Compound	Method	Valence-band offset (SiO2 minus TaON) [eV]	Conduction-band offset (SiO2 minus TaON) [eV]
SiO2(001) (P4_12_12)/monoclinic TaON(100) heterojunction	r2SCAN+rVV10 with HSE06 band edges	-1.62	2.86